Calculated properties

Crystal & Symmetry & Functional & Result \\
\hline
Cs2PaW3O12 & R-3m & DFT-r2SCAN & ε′(633 nm) 4.3; dielectric loss factor ε″ at 633 nm wavelength 0.12 \\
Fe2Ni6Rh & C2/m & DFT-r2SCAN & magnetic moment per atom 1.3 μB/atom \\
ScZrAu4 & P4/mmm & DFT-r2SCAN & DOS at E_F 0.31 per eV per atom \\
Tl4SnS3 & P4/ncc & r²SCAN+rVV10 & splitting of the top two valence bands 0.05 eV \\
ScMg4Au5 & P4/mmm & DFT-r2SCAN & mean Bader charge on scandium atoms 1.66 e; mean Bader charge on magnesium atoms 1.62 e; mean Bader charge on gold atoms -1.62 e \\
MnScInSe3 & Cmcm & r²SCAN+rVV10 shifted to the HSE06 gap & long-wavelength refractive index 3.05; high-frequency relative permittivity 9.30; refractive index at 589 nm 3.77; zero-frequency electronic birefringence Δn(0) 0.018; birefringence Δn at 589 nm 0.186; E_onset (direct absorption, α = 1/μm) 2.00 eV \\
Pd4Se & P-42_1c & DFT-r2SCAN & ⟨ε_2^inter⟩ (800–2500 nm) 43 \\
Sr2YbS3 & P-3m1 & r²SCAN+rVV10 & DOS at E_F 0.42 per eV per atom \\